SiO2 (amorphous, dried, strained and exposed Si, free OH: 1.4/nm²), reacted HfBr4 (split into Br3Hf (on O and Si) and Br (on Si)), coverage = 0.69/nm2 | r2SCAN on r2SCAN+rVV10 geometries (remark: one small patch, and a learned potential made the glass; the surface is metastable, as it has a lower form; other products may be lower) | vacuum level with the adsorbate relative to that of the adsorbate-free surface 0.30 eV
bare monoclinic HfO2(-111), intact adsorbed CF4, coverage 0.76 per nm² | r2SCAN on r2SCAN+rVV10 geometries | vacuum level with the adsorbate relative to that of the adsorbate-free surface -0.26 eV
amorphous Si3N4 with NH2 and NH surface densities of 4.3 and 4.3 nm⁻², respectively, intact adsorbed ZrCp(NMe2)3, coverage = 0.86/nm2 | r2SCAN on r2SCAN+rVV10 geometries (remark: one small patch, and a learned potential made the glass; the surface is metastable, as it has a lower form; partly dissociated, with a bond stretched by over 18%; a bond of the surface opens) | vacuum level with the adsorbate relative to that of the adsorbate-free surface -0.46 eV
Si(100)-(2×1), with one OH and one H on each dimer, and every OH on the same side of the row, intact adsorbed BF3, coverage 0.85 per nm² | r2SCAN on r2SCAN+rVV10 geometries | vacuum level with the adsorbate relative to that of the adsorbate-free surface 0.66 eV
clean amorphous Al2O3 surface, intact adsorbed HfCl4, coverage = 0.90/nm2 | r2SCAN on r2SCAN+rVV10 geometries (remark: one small patch, and a learned potential made the glass; at best metastable, as a reacted form is lower) | vacuum level with the adsorbate relative to that of the adsorbate-free surface 0.59 eV